Calculated properties

* Mn13Fe3 (#38), +1.2% biaxial strain in the (100) plane: PBEsol (remark: doubtful) electronic density of states near the Fermi level (within about 0.4 eV) 1.233 states/eV per atom, spin polarization around the Fermi energy -9.33 %, max. atomic spin moment ms 1.501 μ_B, strain energy per atom 2.675 meV atom⁻¹, half-trace of the in-plane stress tensor (compression negative) 3.250 GPa
* CaAg2Se4 (#88), at 1 GPa: BLYP electronic density of states near the Fermi level (within about 0.4 eV) 0.432 states/eV per atom